Simulation summary

The Si–Al complex (SiHf–AlSi) in HfSiO4 (I4_1/amd) (in its lowest form at each charge) was studied in DD-r2SCAN (remark: the pair may not be bound; not checked against measurements), where its (2-/3-) charge transition level above the VBM equals 7.07 eV, its d(E_T − E_V)/dp, -2/-3 level equals 52 meV/GPa and its rate of change with pressure of E_C − E_T for the (-2/-3) level equals -27 meV/GPa.
Within r2SCAN+rVV10, the reaction N-H* + SiH2(NEt2)2 → N-SiH2(NEt2)* + HNEt2 (first ligand exchange) on (10-10) surface of AlN with one NH2 group on each outermost aluminum atom and one hydrogen atom on each outermost nitrogen atom (0.93 nm² cell) is found to have a length of the new silicon–nitrogen bond in the reaction product of 1.71 Å.
Within r2SCAN, the vacancy–In complex (VGa–InGa) in GaN (gallium nitride) (net spin 2 μB at charge -1 and 1 μB at charge -2, in a metastable form at charge -2) is found to have a configuration coordinate displacement ΔQ for the -1/-2 transition of 1.38 amu^½ Å and a max. atomic displacement, -1/-2 of 0.08 Å.
Within r2SCAN, the Ga–C complex (GaAs–CAs) in GaAs (gallium arsenide) (charge +1, Cs symmetry, local vibrational mode: the 3rd highest of 3, mainly a stretch of Ga-C) (remark: the structure may be metastable in r2SCAN; the ground state's spin is unsure) is found to have a harmonic isotope shift ν(¹³C) − ν(¹²C) for substitution of the defect C atom of -19.9 cm-1.